Calculated properties

According to DFT-r2SCAN, Co<sub>9</sub>Y<sub>2</sub>Li<sub>3</sub>O<sub>18</sub> (C2/m, no. 12) (species: O2, start: crystal) has a mass loss as O<sub>2</sub> in the first decomposition step of 1.0 %.